Calculated properties

wurtzite Zn0.67Mg0.33O with cerium substituted on 2.08% of cation sites and a compensating cation-vacancy concentration of 2.08% of cation sites, 0 GPa, Zn30Mg16CeO48 quasirandom supercell, single configuration | r2SCAN+rVV10 | mean q_B(Ce): 2.33 e
polar orthorhombic (Pca21) Hf0.5Zr0.5O2 with Ce on 12.5% of the cation sites, clamped to the polar phase's (001) plane at 0% biaxial strain, in its own lowest orientation, one quasi-random Hf14Zr14Ce4O64 cell | r2SCAN+rVV10 | mean q_B(Ce): 2.41 e | mean q_B(Hf): 2.73 e | mean q_B(Zr): 2.69 e | mean q_B(O): -1.34 e